Simulation summary

Formula  Symmetry  System  Method  Remark  Result
monoclinic CsAsH  C2/m  neutral arsenic vacancy, 54-atom cell, μi = μi(pure element)  r²SCAN  -  formation enthalpy 2.1 eV
monoclinic SnTi₂Ca₂O₈  C2/m  (110) surface, film 10.5 angstroms in thickness  r²SCAN  -  valence band maximum below the vacuum level 6.4 eV
cubic Zn₂PdTi  F4̄3m  (110) surface, film 10.8 angstroms in thickness  PET-MAD-S 1.6 (machine-learned potential)  -  specific surface energy 1.7 J/m^2
NiSi2P3  Imm2  (100) surface, 3.5 Å film  r2SCAN+rVV10  doubtful  DOS within ~0.2 eV of EF 0.421 states/eV per atom
orthorhombic CuV₉  Cmmm  -  r2SCAN+rVV10  -  calculated band-gap energy 0.0 eV
wurtzite InN  -  sodium-for-indium substitution, 1 in every 24 substituted  rMS-RPBEl  doubtful: the moment doesn't fit the electron count, so bands are partly filled on this k-mesh  net μ_spin per cell 2.239 Bohr magnetons; highest spin magnetic moment among all atomic sites 0.317 Bohr magnetons
delafossite GaCuO₂  R3̄m  gold-for-gallium substitution, 7.69% Au doping  GGA-PBEsol  -  net μ_spin per cell 2 Bohr magnetons; highest spin magnetic moment among all atomic sites 0.728 Bohr magnetons
monoclinic Pd₇Fe₅  C2/m  (100) surface, film 13.2 angstroms in thickness  r2SCAN+rVV10  -  WF 4.4 eV
VCrFeGa  F-43m  Zn substituting for Ga, 1 in 8  PBEsol+DMFT  -  long-time d-shell moment in the paramagnet (maximum over sites) 1.720 Bohr magnetons; largest instantaneous d-shell magnetic moment 2.548 Bohr magnetons
Al2SnO5  Cmcm  neutral Sn vacancy, 48-atom cell  r2SCAN+rVV10  -  net μ_spin per cell 4 Bohr magnetons; highest spin magnetic moment among all atomic sites 0.815 Bohr magnetons
hexagonal CaSrNI  P6̄m2  neutral strontium vacancy, 32-atom cell, μi = μi(pure element)  HSE  doubtful: it includes the strain energy of another functional's geometry  formation enthalpy 4.5 eV
orthorhombic Cd₂Mg₂RbKCs₂Sb₄  Fmm2  -  r²SCAN  -  formation energy per atom -0.6 eV per atom